compound	system	method	remark	specific surface energy [J/m²]	lab value
fcc nickel	(111) surface, 8.0-Å-thick slab	PBE	doubtful: it includes the strain energy of another functional's geometry	1.93	Ni (fcc, Fm-3m): mean surface energy 1.8 J/m²